First-principles data

## diamond-cubic germanium, N-S pair (N(Ge)–S(Ge)), at the measured lattice, charge +1, C3v symmetry, atom: the defect's N, with 3 Ge as neighbours
r²SCAN results
largest wavenumber from the one-atom partial Hessian (rest of the lattice frozen): 553 1/cm
Einstein wavenumber along the intermediate principal axis (all other atoms fixed): 551 1/cm
Einstein wavenumber along the softest principal axis (all other atoms fixed): 249 1/cm

## diamond cubic Si (space group Fd-3m), interstitial F, charge -1, Td symmetry, atom: the defect's F, with 10 Si as neighbours
PBEsol at r2SCAN's lattice results
remark: may depend on the cell's size and k-points
largest wavenumber from the one-atom partial Hessian (rest of the lattice frozen): 181 1/cm

## wurtzite ZnO (space group P63mc), Al on Zn's site next to N on O's site, charge 0, Cs symmetry, atom: the defect's Al, with 1 N and 3 O as neighbours
r²SCAN results
largest wavenumber from the one-atom partial Hessian (rest of the lattice frozen): 529 1/cm
Einstein wavenumber along the intermediate principal axis (all other atoms fixed): 474 1/cm
Einstein wavenumber along the softest principal axis (all other atoms fixed): 467 1/cm

## α-quartz silicon dioxide, C-H pair (C(O)–Hᵢ), charge -1, C1 symmetry, atom: the defect's H, with 1 C as neighbours
r²SCAN results
largest wavenumber from the one-atom partial Hessian (rest of the lattice frozen): 3075 1/cm
Einstein wavenumber along the intermediate principal axis (all other atoms fixed): 923 1/cm
Einstein wavenumber along the softest principal axis (all other atoms fixed): 417 1/cm

## 4H-SiC (space group P63mc), B on C's site next to Si on C's site, 4H polytype, charge +1, C1 symmetry, atom: the defect's B, with 4 Si as neighbours
HSE06 at r2SCAN's lattice results
largest wavenumber from the one-atom partial Hessian (rest of the lattice frozen): 800 1/cm

## monoclinic hafnia (space group P2₁/c), B replacing Hf, charge 0, C1 symmetry, atom: the defect's B, with 3 O and 1 Hf as neighbours
r²SCAN results
largest wavenumber from the one-atom partial Hessian (rest of the lattice frozen): 1136 1/cm
Einstein wavenumber along the intermediate principal axis (all other atoms fixed): 975 1/cm
Einstein wavenumber along the softest principal axis (all other atoms fixed): 639 1/cm

## β-silicon nitride, Hf-Mg pair (Hf(Si)–Mg(Si)), charge -2, C1 but nearly Cs symmetry, atom: the defect's Mg, with 4 N as neighbours
r²SCAN results
largest wavenumber from the one-atom partial Hessian (rest of the lattice frozen): 528 1/cm
Einstein wavenumber along the intermediate principal axis (all other atoms fixed): 473 1/cm
Einstein wavenumber along the softest principal axis (all other atoms fixed): 391 1/cm

## wurtzite GaN (space group P63mc), Ca on Ga's site next to P on N's site, charge +1, C1 symmetry, atom: the defect's P, with 1 N, 3 Ga and 1 Ca as neighbours
r²SCAN results
largest wavenumber from the one-atom partial Hessian (rest of the lattice frozen): 501 1/cm
Einstein wavenumber along the intermediate principal axis (all other atoms fixed): 419 1/cm
Einstein wavenumber along the softest principal axis (all other atoms fixed): 392 1/cm